When a S(C)-Si(C) pair in 4H-SiC (4H polytype, charge 0, C1 symmetry, local vibrational mode: the highest of 3, in a phonon gap) is calculated with r²SCAN (remark: its lab check passed, but had no case like this), the isotope shift of the harmonic wavenumber (³⁰Si in place of ²⁸Si at the defect's Si) is -11.1 cm-1.
We ran RPBE//rev-vdW-DF2 on SiHCl3 adsorbed on Si-terminated C54-TiSi2(111) precovered with 3.9 (Cp) per nm² (1.82 nm² cell) (remark: the same calculation in rev-vdW-DF2 missed its lab check on clean surfaces; a pose with a barely broken bond is lower; an adsorbed state may be short-lived; the layer has a lower arrangement that the search missed; the clean surface's cell may differ in width) and found that its change in adsorption energy from the clean surface (positive if weaker) is 0.05 eV.